polar o-phase (Pca21) HfO2 (011) film with 4 layers of metal ions and vacuum on both sides, polar along c, both faces bare by r2SCAN+rVV10 (remark: not checked against measurements; includes the effect of the field from its faces' net charge; it may have no barrier to the lower form; only metastable) -> excess normal force per unit width per face along the 5.22 Å cell edge (positive in tension) -1.16 N/m, surface excess stress per side of the slab, at right angles to the 5.22 Å cell axis (negative if compressive) 4.77 N/m, unsigned excess shear stress τ per film face along the cell's 5.22 Å side 1.48 N/m